Computed values

rhombohedral GaCdSbTe in R3m
functional: derived from HSE06, and from the study of doping limits (r²SCAN+rVV10, against HSE06's band edges)
span between the two doping limits: 1.11 eV

SrCa2O3 in P-3m1
functional: HSE
volume: 14.9 Å³/atom

LiPuBi in P63/mmc
functional: r²SCAN
volume: 25.2 Å³/atom

(10-12) hexagonal AgSrSb surface in P6_3/mmc
functional: the study of adsorption in HSE06 (starting from r²SCAN's structures)
remark: at this coverage
adsorption energy of S by HSE06: -0.64 eV
adsorption energy of O less that of S by HSE06: 1.00 eV

orthorhombic MgAgF3 in Pnma
functional: HSE
calculated band gap: 4.26 eV

(3-2-12) rhombohedral Sr6CdZrB6O18 surface in R-3
functional: r²SCAN
semilocal electron affinity: 1.53 eV
semilocal ionisation energy: 6.29 eV

chalcopyrite cadmium silicon diarsenide, neutral Cd monovacancy (V_Cd), Cd-rich limit
functional: r²SCAN
formation energy: 2.29 eV

ZnGa2SiAs4 in I-42m, interstitial Ag
functional: a hydrogen-like model (on r²SCAN's band mass)
remark: a hydrogen-like estimate
defect's donor level by DD-RSH-CAM, below the conduction-band bottom: 0.01 eV
defect's deepest level by DD-RSH-CAM, from the nearer band edge: 0.01 eV

tetragonal CaCs2I4 in I4/mmm
functional: HSE
calculated least direct gap: 4.95 eV

orthorhombic Sr3P4 in Fdd2
functional: r²SCAN+rVV10
density: 3.57 g/cm³
energy above competing phases: -21 meV/atom
cohesive energy: 4.02 eV/atom

LaCo4B in P6/mmm
functional: GGA-PBEsol
net magnetic moment: 0.54 μB/atom
experiment: saturation moment per atom = 0.533 μB (CeCo4B type)

Dy2Ta3Ge4 in Pnma
functional: r²SCAN
shear modulus: 95 GPa
Young's modulus: 234 GPa

CeNiGa in Pnma
functional: r²SCAN
remark: the magnetic order is undecided
largest atomic moment: 0.74 μB
magnetisation: 0.00 T
size of the spin polarisation at Fermi level: 0.00 %
lead of parallel spins over the best other order: -3 meV per magnetic atom

(210) cubic ytterbium dodecaboride surface in Fm-3m
functional: r²SCAN+rVV10
surface energy: 3.04 J/m2

Cd2GeSiAs4 in I-4
functional: HSE
calculated band gap: 0.93 eV

tetragonal InAg14Li in I4/mmm
functional: r²SCAN
density: 9.75 g/cm³
energy above competing phases: 11 meV/atom
cohesive energy: 2.80 eV/atom
states at Fermi level: 0.24 per eV per atom

orthorhombic carbon in Immm
functional: r²SCAN+rVV10
bulk modulus: 47 GPa
experiment: C (cubic, Fd-3m): bulk modulus = 442 GPa (298 K)

(0001) trigonal TiLi2N2 surface in P-3m1
functional: r²SCAN
ionization energy: 2.07 eV

trigonal Ga36SbN35 in P3m1
functional: r²SCANh
calculated band gap: 1.80 eV

hexagonal tungsten(IV) selenide in P6_3/mmc, Ni interstitial (Ni_i)
functional: r²SCAN+rVV10, against HSE06's band edges
remark: relaxed again to a volume 9% larger than its try's
defect's donor level, below the conduction-band bottom: 1.34 eV
defect's deepest level, from the nearer band edge: 0.16 eV

ZrSnO4 in P2/c
functional: HSE
calculated least direct gap: 5.47 eV
density: 6.25 g/cm³
energy above competing phases: 37 meV/atom

GaGeTe in R-3m, gap: HSE06, wavelength: 589, thickness: 500
functional: r²SCAN with independent particles and HSE06's gap, where absorption reaches 1 per μm
remark: 0.52 eV above the gap
photon energy at which absorption reaches 1 per μm: 1.61 eV

triclinic Mg5Ca3Si8O24 in P1
functional: r²SCAN
density: 3.24 g/cm³
energy above competing phases: 9 meV/atom
cohesive energy: 6.16 eV/atom

tetragonal Cu6CaGe2 in P4/mmm, compare: mixture
functional: GGA-PBEsol
band gap in PBEsol: 0.00 eV